Relaxed structures from a DFT study of the reaction NH2* → NH* + H* (decomposition of an adsorbed fragment; the group's H moves to a surface C atom that is bonded to its site) at two bonded surface atoms (C-NH2 and bare C) on otherwise H-covered diamond(110)

They can include metastable forms, forms that only their symmetry keeps from distorting, and reference structures, such as a clean host or a free molecule. Many lattices were held, and may come from another functional. Learned potentials proposed many of the starting structures, and made any amorphous part.

A slab (96 C, 48 H and 1 N atoms, net moment 1 μB), relaxed in r2SCAN+rVV10 with the first 48 atoms held:
145
Lattice="10.0618 0 0 0 10.6722 0 0 0 20" pbc="T T F"
H 0 0.266 6
H 2.515 0.266 6
H 5.031 0.266 6
H 7.546 0.266 6
H 1.258 2.402 6
H 3.773 2.402 6
H 6.289 2.402 6
H 8.804 2.402 6
H 0 3.823 6
H 2.515 3.823 6
H 5.031 3.823 6
H 7.546 3.823 6
H 1.258 5.96 6
H 3.773 5.96 6
H 6.289 5.96 6
H 8.804 5.96 6
H 0 7.381 6
H 2.515 7.381 6
H 5.031 7.381 6
H 7.546 7.381 6
H 1.258 9.517 6
H 3.773 9.517 6
H 6.289 9.517 6
H 8.804 9.517 6
C 0 0.889 6.882
C 2.515 0.889 6.882
C 5.031 0.889 6.882
C 7.546 0.889 6.882
C 1.258 1.779 6.882
C 3.773 1.779 6.882
C 6.289 1.779 6.882
C 8.804 1.779 6.882
C 0 4.447 6.882
C 2.515 4.447 6.882
C 5.031 4.447 6.882
C 7.546 4.447 6.882
C 1.258 5.336 6.882
C 3.773 5.336 6.882
C 6.289 5.336 6.882
C 8.804 5.336 6.882
C 0 8.004 6.882
C 2.515 8.004 6.882
C 5.031 8.004 6.882
C 7.546 8.004 6.882
C 1.258 8.893 6.882
C 3.773 8.893 6.882
C 6.289 8.893 6.882
C 8.804 8.893 6.882
C 1.257 2.67 8.125
C 3.774 2.673 8.114
C 6.289 2.669 8.125
C 8.804 2.67 8.125
C 0 3.557 8.125
C 2.516 3.557 8.125
C 5.032 3.555 8.143
C 7.546 3.557 8.125
C 1.259 6.227 8.125
C 3.775 6.225 8.127
C 6.286 6.225 8.128
C 8.804 6.227 8.126
C 0 7.114 8.126
C 2.516 7.114 8.126
C 5.031 7.114 8.127
C 7.545 7.114 8.126
C 1.257 9.785 8.123
C 3.773 9.784 8.123
C 6.289 9.784 8.124
C 8.805 9.784 8.123
C 0 10.671 8.123
C 2.514 10.67 8.121
C 5.032 10.669 8.121
C 7.548 10.669 8.123
C 0 0.891 9.384
C 2.513 0.889 9.378
C 5.033 0.888 9.376
C 7.549 0.888 9.382
C 1.257 1.775 9.383
C 3.773 1.764 9.374
C 6.291 1.769 9.375
C 8.806 1.775 9.383
C 0 4.45 9.387
C 7.545 4.448 9.388
C 2.516 4.451 9.386
C 5.03 4.457 9.429
C 1.258 5.333 9.39
C 3.772 5.335 9.401
C 6.288 5.335 9.399
C 8.803 5.333 9.388
C 0.001 8.009 9.387
C 2.513 8.013 9.385
C 5.03 8.011 9.387
C 7.547 8.012 9.385
C 1.258 8.896 9.386
C 3.773 8.895 9.385
C 6.287 8.895 9.387
C 8.805 8.893 9.384
C 3.767 2.701 10.521
C 1.255 2.677 10.618
C 6.299 2.653 10.611
C 8.806 2.683 10.615
C 0.002 3.538 10.616
C 2.522 3.515 10.629
C 7.545 3.531 10.611
C 1.259 6.247 10.617
C 8.803 6.248 10.617
C 3.763 6.258 10.62
C 6.292 6.258 10.618
C 0 7.098 10.618
C 2.512 7.108 10.613
C 5.027 7.104 10.617
C 7.548 7.107 10.614
C 1.261 9.81 10.62
C 3.773 9.808 10.615
C 6.286 9.809 10.62
C 8.806 9.801 10.615
C 0 10.657 10.616
C 2.52 10.664 10.614
C 5.027 10.664 10.613
C 7.549 10.654 10.616
C 5.024 3.479 10.706
H 2.546 0.618 11.516
H 4.998 0.618 11.516
H 7.557 0.579 11.533
H 10.057 0.583 11.533
H 6.329 2.037 11.514
H 1.246 2.076 11.531
H 8.806 2.086 11.532
H 0.002 4.135 11.534
H 2.545 4.119 11.539
H 7.558 4.132 11.527
H 1.268 5.651 11.536
H 3.777 5.661 11.528
H 6.294 5.679 11.538
H 8.799 5.653 11.537
H 0.001 7.696 11.535
H 2.508 7.705 11.531
H 5.028 7.701 11.536
H 7.551 7.705 11.531
H 1.262 9.211 11.537
H 3.774 9.212 11.533
H 6.283 9.211 11.537
H 8.806 9.203 11.532
N 4.944 4.05 12.085
H 5.875 4.122 12.484
H 4.466 3.341 12.637

A slab (96 C, 48 H and 1 N atoms, net moment 1 μB), relaxed in r2SCAN+rVV10 with the first 48 atoms held:
145
Lattice="10.0618 0 0 0 10.6722 0 0 0 20" pbc="T T F"
H 0 0.266 6
H 2.515 0.266 6
H 5.031 0.266 6
H 7.546 0.266 6
H 1.258 2.402 6
H 3.773 2.402 6
H 6.289 2.402 6
H 8.804 2.402 6
H 0 3.823 6
H 2.515 3.823 6
H 5.031 3.823 6
H 7.546 3.823 6
H 1.258 5.96 6
H 3.773 5.96 6
H 6.289 5.96 6
H 8.804 5.96 6
H 0 7.381 6
H 2.515 7.381 6
H 5.031 7.381 6
H 7.546 7.381 6
H 1.258 9.517 6
H 3.773 9.517 6
H 6.289 9.517 6
H 8.804 9.517 6
C 0 0.889 6.882
C 2.515 0.889 6.882
C 5.031 0.889 6.882
C 7.546 0.889 6.882
C 1.258 1.779 6.882
C 3.773 1.779 6.882
C 6.289 1.779 6.882
C 8.804 1.779 6.882
C 0 4.447 6.882
C 2.515 4.447 6.882
C 5.031 4.447 6.882
C 7.546 4.447 6.882
C 1.258 5.336 6.882
C 3.773 5.336 6.882
C 6.289 5.336 6.882
C 8.804 5.336 6.882
C 0 8.004 6.882
C 2.515 8.004 6.882
C 5.031 8.004 6.882
C 7.546 8.004 6.882
C 1.258 8.893 6.882
C 3.773 8.893 6.882
C 6.289 8.893 6.882
C 8.804 8.893 6.882
C 1.257 2.67 8.124
C 3.773 2.673 8.113
C 6.29 2.669 8.124
C 8.804 2.67 8.124
C 0 3.557 8.125
C 2.515 3.557 8.125
C 5.032 3.555 8.142
C 7.546 3.557 8.125
C 1.259 6.227 8.126
C 3.775 6.225 8.127
C 6.286 6.225 8.128
C 8.803 6.227 8.127
C 0 7.114 8.127
C 2.516 7.114 8.127
C 5.031 7.114 8.127
C 7.545 7.114 8.127
C 1.257 9.785 8.124
C 3.773 9.784 8.123
C 6.289 9.784 8.124
C 8.805 9.784 8.123
C 0 10.671 8.123
C 2.514 10.67 8.121
C 5.031 10.669 8.12
C 7.548 10.669 8.123
C 0 0.891 9.384
C 2.513 0.89 9.377
C 5.032 0.888 9.375
C 7.549 0.888 9.382
C 1.257 1.775 9.383
C 3.773 1.766 9.373
C 6.291 1.769 9.374
C 8.805 1.775 9.383
C 0 4.45 9.388
C 7.545 4.448 9.387
C 2.515 4.451 9.385
C 5.031 4.457 9.429
C 1.257 5.334 9.39
C 3.772 5.335 9.4
C 6.289 5.335 9.399
C 8.803 5.334 9.389
C 0.001 8.01 9.387
C 2.513 8.013 9.386
C 5.03 8.012 9.387
C 7.547 8.012 9.386
C 1.258 8.896 9.387
C 3.772 8.895 9.385
C 6.287 8.896 9.387
C 8.805 8.893 9.385
C 3.768 2.702 10.521
C 1.256 2.678 10.617
C 6.299 2.653 10.609
C 8.806 2.683 10.615
C 0.002 3.538 10.617
C 2.523 3.516 10.627
C 7.545 3.531 10.611
C 1.258 6.248 10.618
C 8.803 6.248 10.618
C 3.763 6.258 10.62
C 6.292 6.258 10.619
C 0 7.099 10.618
C 2.512 7.108 10.614
C 5.027 7.104 10.618
C 7.548 7.107 10.615
C 1.26 9.81 10.621
C 3.773 9.809 10.615
C 6.286 9.81 10.621
C 8.805 9.801 10.616
C -0.001 10.657 10.617
C 2.519 10.665 10.613
C 5.026 10.665 10.612
C 7.548 10.655 10.616
C 5.025 3.479 10.704
H 2.546 0.619 11.515
H 4.998 0.619 11.515
H 7.557 0.578 11.535
H 10.056 0.583 11.534
H 6.329 2.034 11.51
H 1.246 2.077 11.531
H 8.805 2.085 11.533
H 0.003 4.134 11.536
H 2.544 4.122 11.535
H 7.558 4.133 11.526
H 1.262 5.653 11.537
H 3.776 5.662 11.529
H 6.292 5.677 11.537
H 8.8 5.654 11.538
H 0.001 7.696 11.536
H 2.508 7.705 11.532
H 5.028 7.702 11.536
H 7.55 7.705 11.533
H 1.264 9.213 11.538
H 3.773 9.214 11.534
H 6.281 9.213 11.538
H 8.806 9.204 11.533
N 4.954 4.053 12.084
H 5.883 4.073 12.492
H 4.435 3.367 12.63

A slab (96 C, 48 H and 1 N atoms, net moment 1 μB), relaxed in r2SCAN+rVV10 with the first 48 atoms held:
145
Lattice="10.0618 0 0 0 10.6722 0 0 0 20" pbc="T T F"
H 0 0.266 6
H 2.515 0.266 6
H 5.031 0.266 6
H 7.546 0.266 6
H 1.258 2.402 6
H 3.773 2.402 6
H 6.289 2.402 6
H 8.804 2.402 6
H 0 3.823 6
H 2.515 3.823 6
H 5.031 3.823 6
H 7.546 3.823 6
H 1.258 5.96 6
H 3.773 5.96 6
H 6.289 5.96 6
H 8.804 5.96 6
H 0 7.381 6
H 2.515 7.381 6
H 5.031 7.381 6
H 7.546 7.381 6
H 1.258 9.517 6
H 3.773 9.517 6
H 6.289 9.517 6
H 8.804 9.517 6
C 0 0.889 6.882
C 2.515 0.889 6.882
C 5.031 0.889 6.882
C 7.546 0.889 6.882
C 1.258 1.779 6.882
C 3.773 1.779 6.882
C 6.289 1.779 6.882
C 8.804 1.779 6.882
C 0 4.447 6.882
C 2.515 4.447 6.882
C 5.031 4.447 6.882
C 7.546 4.447 6.882
C 1.258 5.336 6.882
C 3.773 5.336 6.882
C 6.289 5.336 6.882
C 8.804 5.336 6.882
C 0 8.004 6.882
C 2.515 8.004 6.882
C 5.031 8.004 6.882
C 7.546 8.004 6.882
C 1.258 8.893 6.882
C 3.773 8.893 6.882
C 6.289 8.893 6.882
C 8.804 8.893 6.882
C 0 -0.001 8.123
C 2.515 -0.001 8.124
C 1.258 2.67 8.125
C 3.773 2.67 8.126
C 6.289 2.669 8.125
C 8.805 2.67 8.124
C 0 3.557 8.125
C 2.516 3.558 8.125
C 5.031 3.555 8.139
C 7.546 3.557 8.124
C 1.258 6.227 8.125
C 3.774 6.226 8.125
C 6.286 6.226 8.125
C 8.804 6.227 8.125
C 0 7.113 8.125
C 2.515 7.114 8.125
C 5.03 7.114 8.125
C 7.545 7.113 8.126
C 1.257 9.785 8.123
C 3.773 9.785 8.124
C 6.289 9.785 8.124
C 8.805 9.784 8.124
C 5.031 10.67 8.123
C 7.548 10.67 8.123
C 0.001 0.892 9.384
C 2.515 0.892 9.385
C 5.032 0.89 9.382
C 7.549 0.89 9.383
C 1.258 1.777 9.385
C 3.775 1.775 9.381
C 6.291 1.772 9.378
C 8.806 1.774 9.384
C 7.546 4.449 9.386
C 0 4.45 9.386
C 2.516 4.45 9.386
C 5.028 4.459 9.412
C 1.258 5.335 9.387
C 3.772 5.337 9.394
C 6.287 5.334 9.396
C 8.804 5.334 9.387
C -0.001 8.007 9.385
C 2.513 8.011 9.383
C 5.03 8.011 9.384
C 7.546 8.009 9.385
C 1.256 8.893 9.383
C 3.772 8.893 9.384
C 6.288 8.892 9.384
C 8.804 8.891 9.385
C 1.259 2.687 10.616
C 3.76 2.67 10.616
C 6.301 2.667 10.609
C 8.808 2.684 10.614
C 0.002 3.54 10.616
C 2.516 3.542 10.616
C 7.551 3.533 10.61
C 1.258 6.247 10.616
C 8.803 6.245 10.617
C 3.765 6.258 10.614
C 6.286 6.254 10.613
C -0.001 7.098 10.616
C 2.511 7.106 10.612
C 5.026 7.103 10.614
C 7.546 7.101 10.618
C 1.257 9.801 10.614
C 3.773 9.802 10.615
C 6.289 9.802 10.616
C 8.805 9.801 10.615
C 0 10.654 10.615
C 2.515 10.654 10.615
C 5.031 10.655 10.615
C 7.548 10.653 10.615
C 5.04 3.519 10.691
H 0.001 0.58 11.533
H 2.512 0.578 11.533
H 5.029 0.581 11.532
H 7.551 0.576 11.534
H 1.26 2.091 11.534
H 3.742 2.065 11.525
H 6.316 2.054 11.516
H 8.807 2.087 11.532
H 0.002 4.136 11.534
H 2.53 4.135 11.533
H 7.562 4.134 11.526
H 8.804 5.649 11.536
H 1.264 5.651 11.535
H 3.78 5.658 11.524
H 6.27 5.658 11.534
H -0.001 7.695 11.534
H 2.51 7.702 11.53
H 5.029 7.698 11.533
H 7.546 7.698 11.535
H 1.258 9.203 11.531
H 3.773 9.205 11.532
H 6.287 9.204 11.533
H 8.806 9.203 11.532
N 4.958 4.13 12.004
H 5.853 3.962 12.476
